Calculated properties

bare Ru(0001), reaction Ru(tmm)(CO)3 → Ru(tmm)(CO)2* + CO* (Ru(tmm)(CO)3 = tricarbonyl(trimethylenemethane)ruthenium) at a full inhibitor layer of benzoic acid (bound by PhCOOH → C7H5O2* + ½ H2; 1.9 per nm²), 1.57 nm² cell, gas at 10 Pa; transition-state theory on optB88-vdW//r²SCAN+rVV10 (remark: not checked against measurements; from a constrained structure, not a true saddle; the inhibitors move aside, over an unknown barrier; the top is only an upper limit; the top may be a constrained point on the way into the layer; with estimated vibrations); common logarithm of the net per-site reaction rate in s⁻¹ at 150 °C, competition from other reactions ignored -15.9; common logarithm of the net per-site reaction rate in s⁻¹ at 250 °C, competition from other reactions ignored -13.0; common logarithm of the net per-site reaction rate in s⁻¹ at 350 °C, competition from other reactions ignored -11.1
bare Cu(111), reaction [C3H2N2]H* + HfCl4 → [C3H2N2]HfCl3* + HCl at a full inhibitor layer of imidazole (bound by imidazole → C3H3N2* + ½ H2; 6.1 per nm²), less one molecule per cell,, 1.48 nm² cell, gas at 10 Pa; transition-state theory on optB88-vdW//r²SCAN+rVV10 (remark: not checked against measurements; with estimated vibrations); common logarithm of the net per-site reaction rate in s⁻¹ at 150 °C, competition from other reactions ignored -10.6; common logarithm of the net per-site reaction rate in s⁻¹ at 250 °C, competition from other reactions ignored -8.6; common logarithm of the net per-site reaction rate in s⁻¹ at 350 °C, competition from other reactions ignored -7.2
amorphous SiO2 with 4.1×10¹⁴ OH/cm², reaction O-[C3H9Si]* + Mo(MeCp)(CO)2(NO) → O-Mo(CO)2(NO)* + [C3H9Si]MeCp (Mo(MeCp)(CO)2(NO) = dicarbonyl(methylcyclopentadienyl)(nitrosyl)molybdenum) at a full inhibitor layer of (dimethylamino)trimethylsilane (bound by SiMe3(NMe2) + H* → SiC3H9* + C2H7N; 2.8 per nm²), less one molecule per cell,, 1.45 nm² cell, gas at 10 Pa; transition-state theory on ωB97M-V//r²SCAN+rVV10 (remark: not checked against measurements; a higher saddle may lie on the way; an unconfirmed saddle; one patch of a glass that a learned potential made; the slab has a lower form; with estimated vibrations); common logarithm of the net per-site reaction rate in s⁻¹ at 150 °C, competition from other reactions ignored -36.5; common logarithm of the net per-site reaction rate in s⁻¹ at 250 °C, competition from other reactions ignored -29.7; common logarithm of the net per-site reaction rate in s⁻¹ at 350 °C, competition from other reactions ignored -25.1
bare TiN(100), reaction [C6H5N]H* + MoO2(acac)2 → [C6H5N]MoO(OH)(acac)2* (MoO2(acac)2 = bis(acetylacetonato)dioxomolybdenum) at a full inhibitor layer of aniline (bound by aniline → C6H6N* + ½ H2; 4.5 per nm²), 1.78 nm² cell, gas at 10 Pa; transition-state theory on optB88-vdW//r²SCAN+rVV10 (remark: not checked against measurements; from a constrained structure, not a true saddle; its electronic state is in doubt; the final products' energy is unknown; with estimated vibrations); common logarithm of the net per-site reaction rate in s⁻¹ at 150 °C, competition from other reactions ignored -54.7; common logarithm of the net per-site reaction rate in s⁻¹ at 250 °C, competition from other reactions ignored -45.4; common logarithm of the net per-site reaction rate in s⁻¹ at 350 °C, competition from other reactions ignored -39.0
OH-terminated a-MoO3 (4.1 OH/nm²) as a model for molybdenum native oxide, reaction O-[C4H12NSi]* + MoO2Cl2 → O-MoO2Cl* + [C4H12NSi]Cl at a full inhibitor layer of bis(dimethylamino)dimethylsilane (bound by SiMe2(NMe2)2 + H* → SiC4H12N* + C2H7N; 2.0 per nm²), less one molecule per cell,, 1.46 nm² cell, gas at 10 Pa; transition-state theory on HSE06-D3(BJ)//r²SCAN+rVV10 (remark: not checked against measurements; one patch of a glass that a learned potential made; with estimated vibrations); common logarithm of the net per-site reaction rate in s⁻¹ at 250 °C, competition from other reactions ignored -8.4; common logarithm of the net per-site reaction rate in s⁻¹ at 400 °C, competition from other reactions ignored -6.6; common logarithm of the net per-site reaction rate in s⁻¹ at 550 °C, competition from other reactions ignored -5.5
bare W(110), reaction Hf(MeCp)2Me2 → C14H19Hf* + H* (by C-H scission; Hf(MeCp)2Me2 = dimethylbis(methylcyclopentadienyl)hafnium) at a full inhibitor layer of bis(dimethylamino)dimethylsilane (bound by SiMe2(NMe2)2 → SiC4H12N* + C2H6N*; 1.3 per nm²), 1.48 nm² cell, gas at 10 Pa; transition-state theory on r²SCAN+rVV10 (remark: not checked against measurements; assumes that the H is carried off; the inhibitors move aside, over an unknown barrier; with estimated vibrations); common logarithm of the net per-site reaction rate in s⁻¹ at 150 °C, competition from other reactions ignored -9.8; common logarithm of the net per-site reaction rate in s⁻¹ at 250 °C, competition from other reactions ignored -8.5; common logarithm of the net per-site reaction rate in s⁻¹ at 350 °C, competition from other reactions ignored -7.7
clean (111) surface of iridium, reaction [C4H9S]* + HfCl4 → Cl* + [C4H9S]HfCl3 at a full inhibitor layer of butanethiol (bound by BuSH → C4H9S* + ½ H2; 5.7 per nm²), less one molecule per cell,, 1.59 nm² cell, gas at 10 Pa; transition-state theory on r²SCAN+rVV10 (remark: not checked against measurements; from a constrained structure, not a true saddle; the separated products may be too high; the top may be a constrained point on the way into the layer; with estimated vibrations); common logarithm of the net per-site reaction rate in s⁻¹ at 150 °C, competition from other reactions ignored -6.9; common logarithm of the net per-site reaction rate in s⁻¹ at 250 °C, competition from other reactions ignored -5.5; common logarithm of the net per-site reaction rate in s⁻¹ at 350 °C, competition from other reactions ignored -4.6
amorphous HfO2 with 6.7×10¹⁴ OH/cm², reaction O-[C4H12NSi]* + Hf(OiPr)4 → O-Hf(OiPr)3* + [C4H12NSi]OiPr (Hf(OiPr)4 = tetraisopropoxohafnium) at a full inhibitor layer of bis(dimethylamino)dimethylsilane (bound by SiMe2(NMe2)2 + H* → SiC4H12N* + C2H7N; 1.7 per nm²), 1.19 nm² cell, gas at 10 Pa; transition-state theory on optB88-vdW//r²SCAN+rVV10 (remark: not checked against measurements; crowded by its periodic images; one patch of a glass that a learned potential made; with estimated vibrations); common logarithm of the net per-site reaction rate in s⁻¹ at 150 °C, competition from other reactions ignored -13.1; common logarithm of the net per-site reaction rate in s⁻¹ at 250 °C, competition from other reactions ignored -11.4; common logarithm of the net per-site reaction rate in s⁻¹ at 350 °C, competition from other reactions ignored -10.3
hydroxylated rutile SnO2(110) (4.7 terminal and 4.7 bridging OH per nm²), reaction O-H* + MoCl5 → O-MoCl4* + HCl at a full inhibitor layer of (dimethylamino)trimethylsilane (bound by SiMe3(NMe2) + H* → SiC3H9* + C2H7N; 2.3 per nm²), less one molecule per cell,, 1.29 nm² cell, gas at 10 Pa; transition-state theory on HSE06-D3(BJ)//r²SCAN+rVV10 (remark: not checked against measurements; sensitive to the slab's thickness; with estimated vibrations); common logarithm of the net per-site reaction rate in s⁻¹ at 250 °C, competition from other reactions ignored 4.1; common logarithm of the net per-site reaction rate in s⁻¹ at 400 °C, competition from other reactions ignored 4.1; common logarithm of the net per-site reaction rate in s⁻¹ at 550 °C, competition from other reactions ignored 3.8
β-Si3N4(0001) with 6.0 OH and 6.0 NH per nm², carrying the product of O-H* + MoCp2H2 → O-MoH(C5H5)2* + H2, reaction MoH(C5H5)2* + H2 → MoH2(C5H5)* + CpH, 1.50 nm² cell, gas at 10 Pa; transition-state theory on HSE06-D3(BJ)//r²SCAN+rVV10 (remark: not checked against measurements; the slab has a lower form; with estimated vibrations); common logarithm of the net per-site reaction rate in s⁻¹ at 150 °C, competition from other reactions ignored -23.7; common logarithm of the net per-site reaction rate in s⁻¹ at 250 °C, competition from other reactions ignored -18.7; common logarithm of the net per-site reaction rate in s⁻¹ at 350 °C, competition from other reactions ignored -15.4; common logarithm of the net per-site reaction rate in s⁻¹ at 450 °C, competition from other reactions ignored -12.9
hydroxylated monoclinic ZrO2(-111) (4.5 bridging OH per nm²) bearing the product of O-H* + MoOCl4 → O-MoOCl3* + HCl, reaction MoOCl3* + H2 → MoHOCl2* + HCl, 1.33 nm² cell, gas at 10 Pa; transition-state theory on ωB97M-V//r²SCAN+rVV10 (remark: not checked against measurements); common logarithm of the net per-site reaction rate in s⁻¹ at 150 °C, competition from other reactions ignored -12.1; common logarithm of the net per-site reaction rate in s⁻¹ at 250 °C, competition from other reactions ignored -9.3; common logarithm of the net per-site reaction rate in s⁻¹ at 350 °C, competition from other reactions ignored -7.4; common logarithm of the net per-site reaction rate in s⁻¹ at 450 °C, competition from other reactions ignored -6.1
Mo(110), with half a layer of O in threefold hollows (2×1), reaction MoO2Cl2 → MoO2Cl* + Cl* at a full inhibitor layer of (dimethylamino)trimethylsilane (bound by SiMe3(NMe2) → SiC3H9* + C2H6N*; 1.1 per nm²), less one molecule per cell,, 1.82 nm² cell, gas at 10 Pa; transition-state theory on rev-vdW-DF2//r²SCAN+rVV10 (remark: not checked against measurements; an unconfirmed saddle; the product can fall back, so it assumes a further step that takes 1 s; with estimated vibrations); common logarithm of the net per-site reaction rate in s⁻¹ at 250 °C, competition from other reactions ignored -1.3; common logarithm of the net per-site reaction rate in s⁻¹ at 400 °C, competition from other reactions ignored -1.2; common logarithm of the net per-site reaction rate in s⁻¹ at 550 °C, competition from other reactions ignored -1.7
wurtzite CoO(0001) with 5.7 bridging OH per nm² (a model of cobalt's native oxide), reaction [C6H6N]* + Ru(tmm)(CO)3 → [C6H6N]Ru(tmm)(CO)2* + CO (Ru(tmm)(CO)3 = tricarbonyl(trimethylenemethane)ruthenium) at a full inhibitor layer of aniline (bound by aniline + OH* → C6H6N* + H2O; 3.6 per nm²), less one molecule per cell,, 1.40 nm² cell, gas at 10 Pa; transition-state theory on rev-vdW-DF2//r²SCAN+rVV10 (remark: not checked against measurements; a higher saddle may lie on the way; from a constrained structure, not a true saddle; its electronic state is in doubt; other bonds change too; the constraint may raise the top; this method nearly closes the oxide's gap; with estimated vibrations); common logarithm of the net per-site reaction rate in s⁻¹ at 150 °C, competition from other reactions ignored -40.1; common logarithm of the net per-site reaction rate in s⁻¹ at 250 °C, competition from other reactions ignored -32.8; common logarithm of the net per-site reaction rate in s⁻¹ at 350 °C, competition from other reactions ignored -27.8
amorphous Al2O3 with 7.2 OH per nm², reaction O-H* + ZnEt2 → O-ZnEt* + C2H6 (ZnEt2 = diethylzinc) at a full inhibitor layer of aniline (bound by aniline + OH* → C6H6N* + H2O; 4.5 per nm²), less one molecule per cell,, 1.11 nm² cell, gas at 10 Pa; transition-state theory on ωB97M-V//r²SCAN+rVV10 (remark: not checked against measurements; crowded by its periodic images; one patch of a glass that a learned potential made; the slab has a lower form; with estimated vibrations); common logarithm of the net per-site reaction rate in s⁻¹ at 150 °C, competition from other reactions ignored -5.0; common logarithm of the net per-site reaction rate in s⁻¹ at 250 °C, competition from other reactions ignored -4.4; common logarithm of the net per-site reaction rate in s⁻¹ at 350 °C, competition from other reactions ignored -4.0